Calculated properties

| Compound | Symmetry | Functional | Remark | Volume [Å³ per atom] |
|---|---|---|---|---|
| Ba4S3O | P-43m | r²SCAN | - | 38 |
| AlZnAg2Y4 | R-3m | r²SCAN | - | 24 |
| Al7P4As3 | R3 | vdW-DF2 | - | 23 |
| B2 MoW | Pm-3m | GGA-PBEsol | - | 16 |
| Cu4Co10VTa | Cmmm | r²SCAN | doubtful | 12 |
| AlZn2NaSeS3 | Cm | r²SCAN | - | 22 |
| Cu3Ag3Al2 | Pmm2 | MACE-MPA-0 (machine-learned potential) | - | 15 |
| CrLaS3 | Pnma | SevenNet-l3i5 (machine-learned potential) | - | 20 |